N dangling bond (backed by two Si) with added H near the interface of SiO2 on Si3N4 (model 2), 2.9 Å from interface 2 on the amorphous Si3N4 side
functional: r2SCAN
remark: one site in one model; this method missed its lab check
N-H bond length (charge state 0): 1.008 Å
harmonic N-H stretch wavenumber (charge state 0): 3592 cm-1
anharmonic N-H stretch wavenumber (charge state 0): 3443 cm-1
harmonic N-D stretch wavenumber (charge state 0): 2625 cm-1
anharmonic N-D stretch wavenumber (charge state 0): 2545 cm-1